We ran r²SCAN on neutral V_{O} in cubic quadruple perovskite Mn7CdO12 (supercell of 40 atoms) (remark: doubtful: the average over energy may be far from the value at the Fermi level itself, and can even change the other way) and found that its spin polarisation near the Fermi level is 77.41 %. When orthorhombic V2Cr2GaSe8 (space group No. 44) is calculated with r²SCAN+rVV10, the highest spin moment of any atom is 2.986 Bohr magnetons. We ran r²SCAN on neutral Au_{Sc} in monoclinic BaScAuSe3 (space group No. 11) (24 atoms per supercell, pure elements as reference) and found that its formation enthalpy is 6.14 eV. When Se substituting for As (site 3 of 3) in Ga5AlAs3Sb3 (space group Cm) (1 in 9) is calculated with PBEsol+D3 (remark: doubtful: it includes the strain energy of another functional's geometry), the energy of substitution is 0.28 eV. We ran PBEsol+DMFT on La6NiSn2 (space group Fm-3m) and found that its highest long-lived on-site d-electron moment in the paramagnetic (PM) phase is 0.071 Bohr magnetons, its instantaneous d-shell moment (maximum over sites) is 1.044 Bohr magnetons and its quasiparticle mass renormalization is 1.025. We ran optB88-vdW on Mo_{W} in tetragonal Co2WSi2 (space group No. 139) (substitution level 1/5) (remark: doubtful: it includes the strain energy of another functional's geometry) and found that its energy of substitution is -0.68 eV. When Re_{Co} in trigonal Co2AlSi2 (space group No. 164) (substitution level 1/12) is calculated with GAM, the density of states within about 0.4 eV of the Fermi energy is 0.411 states/eV per atom. When In_{Hg} in tetragonal HgAt2 (space group No. 137) (substitution level 1/8) is calculated with HSE06+D3(BJ) (remark: doubtful: it includes the strain energy of another functional's geometry), the energy of substitution is 0.25 eV. When tetragonal HfTi2N3 (space group No. 129) is calculated with r²SCAN+rVV10, the density of states within about 0.4 eV of the Fermi energy is 0.380 states/eV per atom. We ran rVV10 on tetragonal Ir4Pt2Al3Co3 (space group No. 139) and found that its density of states within about 0.4 eV of the Fermi energy is 0.909 states/eV per atom, its spin polarisation near the Fermi level is -2.67 % and its highest spin moment of any atom is 1.549 Bohr magnetons. We ran GGA-PBEsol on GdSeO3Cl (space group Pnma) and found that its net magnetization is 1.17 μB per atom. We ran PET-MAD-S 1.6 (machine-learned potential) on orthorhombic Ca2C3 (space group No. 58) and found that its mean atomic volume is 16.9 Å3/atom. When orthorhombic ordered Hg0.5Zn0.5S (space group No. 31) is calculated with GGA-PBEsol, the Voigt–Reuss–Hill shear modulus is 23.54 GPa, the aggregate Young's modulus Y (VRH) is 63.29 GPa, the Poisson's ratio (Hill) is 0.344, the longitudinal wave velocity of the polycrystalline aggregate is 3.989 km/s and the vt (polycrystal) is 1.944 km/s. We ran HSE on neutral V_{Ga} (site 5 of 6) in triclinic InGa6AlSb8 (space group No. 1) (supercell of 32 atoms) and found that its computed widest gap in the density of states around EF is 0.536 eV and its computed electronic gap between occupied and empty levels is 0.000 eV. When neutral Pd_{Mn} in tetragonal HfMnPd6 (space group No. 123) (32 atoms per supercell, pure elements as reference) is calculated with PET-OMat-S (machine-learned potential), the formation enthalpy is 0.95 eV. We ran r²SCAN on the tetragonal Au2AgIn (1 0 0) surface (space group No. 119) (10.2 Å slab) (remark: doubtful) and found that its density of states within about 0.2 eV of the Fermi energy is 0.282 states/eV per atom. When monoclinic FeRhS4 (space group No. 14) is calculated with GGA-PBEsol, the density of states within about 0.4 eV of the Fermi energy is 0.617 states/eV per atom. When neutral O_{i} in cubic NiGaSn (space group No. 216) (supercell of 24 atoms) is calculated with AM05+U, the density of states within about 0.4 eV of the Fermi energy is 0.374 states/eV per atom. We ran HISS on the orthorhombic TiCo (1 0 0) surface (space group No. 62) (7.8 Å slab) (remark: doubtful: it includes the strain energy of another functional's geometry) and found that its surface energy γ is 2.61 J m-2. When neutral V_{O} in a sheet of CaPb2O2Cl2 (supercell of 35 atoms) is calculated with HSE, the valence band maximum below the vacuum level is 4.93 eV. When neutral V_{Ga} (site 1 of 3) in trigonal ordered Ga0.5Al0.5As (space group No. 156) (48 atoms per supercell, pure elements as reference) is calculated with PBEsol+D3(BJ) (remark: doubtful: it includes the strain energy of another functional's geometry), the formation enthalpy is 3.51 eV. We ran r²SCAN+rVV10 on neutral V_{Cl} in trigonal CsCdTlCl6 (space group No. 149) (supercell of 27 atoms) and found that its total spin magnetic moment of the cell is 1 Bohr magnetons and its highest spin moment of any atom is 0.278 Bohr magnetons. When a 2D sheet of monoclinic InGa3TeSe3 (space group No. 8) (1L nanosheet) is calculated with HISS (remark: doubtful), the valence band maximum below the vacuum level is 6.05 eV. We ran GGA-PBEsol on the orthorhombic Ni3Cu2Al5 (1 0 0) surface (space group No. 65) (8.1 Å slab) and found that its density of states within about 0.2 eV of the Fermi energy is 0.474 states/eV per atom. We ran r²SCAN on CrW5Os2S8 (space group P1) and found that its ρ_calc is 10.59 g/cm^3, its average distance from each atom to its closest neighbor is 2.342 angstrom, its length of lattice vector a is 6.308 angstrom, its cell parameter along the b axis is 6.382 angstrom, its cell parameter along the c axis is 6.437 angstrom and its mean bond length at the W site for 5-fold coordination is 2.477 angstrom. When As_{Se} in tetragonal NpOSe (space group No. 129) (substitution level 1/8) is calculated with HSE, the total spin magnetic moment of the cell is 23.25 Bohr magnetons and the highest spin moment of any atom is 2.845 Bohr magnetons. We ran GGA-PBEsol on a neutral B vacancy in PuReB2 (space group Pnma) (32-atom cell, from the pure elements) and found that its formation enthalpy is 1.97 eV. We ran MACE-MPA-0 (machine-learned potential) on tetragonal Ti2TaNbN4 (space group No. 139) and found that its Voigt–Reuss–Hill shear modulus is 104.2 GPa, its aggregate Young's modulus Y (VRH) is 277.5 GPa, its C11 is 575.6 GPa, its C12 is 121.1 GPa, its C13 is 118.5 GPa and its C33 is 599.4 GPa. When the (110) surface of BaSiF6 (space group Fm-3m) (15.1 Å film) is calculated with r²SCAN, the surface energy γ is 0.52 J m-2. We ran GGA-PBEsol on tetragonal TiNb2Ga2 (space group No. 127) and found that its lowest zone-center optical phonon frequency (negative if imaginary) is 117.7 cm⁻¹. When a (100) film of RbO2 (about 10 Å thick, with Cs for the outermost Rb) is calculated with GGA-PBEsol, the average distance from each atom to its closest neighbor is 1.804 angstrom, the z_max − z_min of the atomic positions is 8.278 angstrom and the distance from a substituent to the closest unsubstituted atom of the slab is 2.749 angstrom. When Co substituting for Pt in PtPd4InGe (space group P4/mmm) (1 in 4) is calculated with PET-OMat-S (machine-learned potential), the energy of substitution is 1.27 eV.